According to LDA, CsCl-type CoSi ((001)-plane biaxial strain: -4.5%) has an electronic DOS in a window of about ±0.2 eV centered on the Fermi energy of 0.720 states/eV per atom, a mean magnitude of the group velocity on the Fermi surface of 3.119 10⁵ m/s, a spin polarisation near the Fermi level of 8.45 % and a maximum local spin moment of 0.288 μ_B.
According to r2SCAN+SOC, W2Nb (space group Cmcm) has an electronic DOS in a window of about ±0.2 eV centered on the Fermi energy of 0.404 states/eV per atom.